Calculated properties

CuAl [C2/m, no. 12], H at a vacancy of Cu near Cu on Al's site, replacing one 4i Al atom whose nearest neighbor is Cu at 2.43 Å, cell with β = 125° / GGA-PBEsol (remark: not checked against measurements) / formation energy above that of the most favorable H site, at the Cu-rich extreme where the formation energy of a native defect falls to zero: 0.56 eV / formation energy above that of the most favorable H site, at the Al-rich extreme where the formation energy of a native defect falls to zero: 1.19 eV / relative formation energy of H (most stable site = 0) at chemical potentials midway between the two limits: 0.80 eV